According to HSE06, Ag substituting for Hf in cotunnite HfO2 in Pnma (1 in 8) has a ΔE_sub of 14.00 eV.
At the r²SCAN level, Sn substituting for In in trigonal HfPdIn in No. 157 (1 in 9) shows a ΔE_sub of 0.00 eV.
At the r²SCAN level, Si substituting for Ga (next to 6 Mg and 3 Sc) in trigonal MgScGa in No. 157 (1 in 9) shows a ΔE_sub of 0.25 eV.
According to mBEEF, S substituting for Te in rhombohedral NiTe in No. 160 (1 in 15) (remark: doubtful: it includes the strain energy of another functional's geometry) has a ΔE_sub of 0.23 eV.